Computed values

At the HSE level, Al3GaS4Se2 in Cm shows a computed band gap of 3.61 eV.
At the TM level, Ag on the Ni site (site 1 of 4) in Fe6PtPdNi4 in P4mm (x_Ag = 12.5%) shows a density of states within about 0.4 eV of the Fermi level of 0.697 states/eV per atom, a spin polarisation near the Fermi level of -52.12 %, a net spin moment of the cell of 39.1 μB and a largest spin moment on one atom of 2.807 μB.